1. hexagonal Cu1 Sb1 Sr1 [P63/mmc], neutral missing Sb atom (VSb), 24-atom cell, from the pure elements: SevenNet-0 (machine-learned potential) defect formation energy 2.25 eV
2. tetragonal C1 Hf4 N2 [I-4m2], neutral missing N atom (VN) (site 1 of 2), 35-atom cell, from the pure elements: r2SCAN+rVV10 (remark: doubtful: it includes the strain energy of another functional's geometry) defect formation energy 3.62 eV
3. Nb2W2Mo [I4/mmm], neutral Mo-on-Nb antisite, 25-atom cell, from the pure elements: PET-MAD-S 1.6 (machine-learned potential) defect formation energy 0.17 eV
4. orthorhombic PdSi, neutral missing Pd atom (VPd), 32-atom cell, Pd-rich: PBEsol (remark: doubtful: it includes the strain energy of another functional's geometry) defect formation energy 2.35 eV
5. alpha-cristobalite SiO2, neutral missing O atom (VO), 24-atom cell, Si-rich: PBE defect formation energy 0.85 eV
6. tetragonal N2 Sr1 [I4/mmm], neutral missing N atom (VN), 24-atom cell, N-rich: PBEsol (remark: doubtful: it includes the strain energy of another functional's geometry) defect formation energy 1.06 eV
7. triclinic Al3 Na7 O8 [P-1], neutral Li in an interstitial position (Li_i), 36-atom cell, from the pure elements: r2SCAN defect formation energy 1.35 eV
8. trigonal F12 Ga1 Rb4 V1 [P-3m1], neutral Rb self-interstitial (Rb_i), 36-atom cell, from the pure elements: PBEsol defect formation energy -2.42 eV
9. B1 InN, neutral In-on-N antisite (InN), 32-atom cell, In-rich: PET-OMat-S (machine-learned potential) defect formation energy 6.22 eV
10. MgGaAlO4 [Imma], neutral Mg vacancy, 28-atom cell, from the pure elements: PBEsol (remark: doubtful) defect formation energy 8.91 eV
11. tetragonal Bi1 Cs2 F6 Na1 [P4/mmm], neutral missing F atom (VF) (6-fold site), 30-atom cell, from the pure elements: PBEsol defect formation energy 4.84 eV
12. rhombohedral ordered Ge0.125Si0.875 [R3], neutral Si-on-Ge antisite (SiGe), 32-atom cell, Ge-rich: LDA (remark: doubtful: it includes the strain energy of another functional's geometry) defect formation energy -0.18 eV
13. rhombohedral LaGaO3, neutral La-on-Ga antisite (LaGa), 30-atom cell, from the pure elements: PET-OMat-S (machine-learned potential) defect formation energy -0.73 eV
14. tetragonal Cu1 Se4 Zr2 [I41/amd], neutral Cu-on-Se antisite (CuSe), 28-atom cell, from the pure elements: PBEsol defect formation energy 3.86 eV
15. trigonal ordered WS0.5Se1.5 [P3m1], neutral missing Se atom (VSe) (site 3 of 3), 24-atom cell, from the pure elements: optB88-vdW (remark: doubtful: it includes the strain energy of another functional's geometry) defect formation energy 2.52 eV
16. cubic Ag1 Au7 [Fm-3m], neutral missing Au atom (VAu) (next to 12 Au), 32-atom cell, Ag-rich: r2SCAN+D3(BJ) (remark: doubtful: it includes the strain energy of another functional's geometry) defect formation energy 0.79 eV
17. face-centered cubic Pt, neutral H in an interstitial position (H_i), 27-atom cell, from the pure elements: LAK (remark: doubtful: it includes the strain energy of another functional's geometry) defect formation energy 0.92 eV
18. orthorhombic ordered Sn0.5Ge0.5O2 [Cmmm], neutral Sn-on-Ge antisite (SnGe), 24-atom cell, from the pure elements: MACE-MPA-0 (machine-learned potential) defect formation energy -0.08 eV
19. tetragonal Ga2 Mn3 N2 V3 [P-4m2], neutral Mn-on-Ga antisite (Mn_Ga) (next to 4 Mn and 8 V), 40-atom cell, from the pure elements: PBE defect formation energy 0.73 eV
20. hexagonal Fe7 Ru1 [P-6m2], neutral missing Fe atom (VFe) (site 3 of 3), 24-atom cell, Ru-rich: r2SCAN+rVV10 (remark: doubtful: it includes the strain energy of another functional's geometry) defect formation energy -1.89 eV
21. trigonal ordered In0.5Ga0.5P0.5As0.5 [P3m1], neutral missing In atom (VIn) (next to 4 As), 36-atom cell, from the pure elements: PBE defect formation energy 2.44 eV
22. orthorhombic ordered WSi1.5Ge0.5 [Amm2], neutral Si-on-W antisite (SiW) (next to 2 Ge and 8 Si), 36-atom cell, from the pure elements: r2SCAN defect formation energy 5.15 eV
23. tetragonal Ba1 P2 Ru2 [I4/mmm], neutral missing P atom (VP), 25-atom cell, from the pure elements: PBE (remark: doubtful: it includes the strain energy of another functional's geometry) defect formation energy 4.54 eV
24. monoclinic Ga5 In1 N6 [Cm], neutral missing Ga atom (VGa) (site 5 of 5), 36-atom cell, from the pure elements: PBEsol+D3(BJ) (remark: doubtful: it includes the strain energy of another functional's geometry) defect formation energy 8.15 eV
25. PtSeTe [P3m1], neutral Te-on-Pt antisite, 27-atom cell, from the pure elements: AM05 (remark: doubtful: it includes the strain energy of another functional's geometry) defect formation energy 1.17 eV
26. Al2O3 [R-3], neutral Al vacancy (site 3 of 3), 40-atom cell, Al-rich: r2SCAN defect formation energy 11.80 eV
27. L11 NiCu, neutral H in an interstitial position (H_i), 32-atom cell, Cu-rich: SevenNet-0 (machine-learned potential) defect formation energy -0.03 eV
28. orthorhombic Nb1 Si4 Ti1 [Amm2], neutral missing Si atom (VSi) (site 2 of 4), 30-atom cell, from the pure elements: r2SCAN defect formation energy -0.36 eV
29. tetragonal ordered CdSe0.5S0.5 [P-4m2], neutral missing Cd atom (VCd) (next to 4 Se), 24-atom cell, from the pure elements: PBEsol (remark: doubtful) defect formation energy 3.34 eV
30. cubic In3 La1 [Pm-3m], neutral H in an interstitial position (H_i), 32-atom cell, La-rich: SevenNet-0 (machine-learned potential) defect formation energy 0.23 eV
31. rhombohedral Al2 Ga1 O6 Sc1 [R3], neutral missing Ga atom (VGa), 40-atom cell, from the pure elements: SevenNet-0 (machine-learned potential) defect formation energy 8.04 eV
32. orthorhombic Al2 Cu1 Rh1 [Pmm2], neutral missing Rh atom (VRh) (site 3 of 3), 24-atom cell, from the pure elements: SevenNet-l3i5 (machine-learned potential) (remark: doubtful: it relaxed to a cell whose proportions differ from the given one's by over 8%) defect formation energy 2.13 eV